Q: What does HSE06 give for the HgGa4Sb4Te(11-20) surface in R3m (4.4 Å slab)?
A: The electron affinity is 3.71 eV.

Q: What does HISS give for the Li2EuGeS4(100) surface in I-42m (16.2 Å slab)?
A: The electron affinity is 4.12 eV.